First-principles data

CsCl-type IrAl (under biaxial strain of +1.5% in the (111) plane, other dimensions fixed) was studied in SCAN+rVV10, where its electronic density of states near the Fermi level (within about 0.2 eV) equals 0.266 states/eV per atom, its strain-induced change in total energy equals 12.73 meV per atom and its average in-plane stress (σ<sub>xx</sub> + σ<sub>yy</sub>)/2 (tensile > 0) equals 9.307 GPa.

Ta2V3W [R-3m] (+1% biaxial strain in the (11-20) plane) was studied in LDA (remark: doubtful: the average over energy may be far from the value at the Fermi level itself, and can even change the other way), where its electronic density of states near the Fermi level (within about 0.2 eV) equals 0.540 states/eV per atom.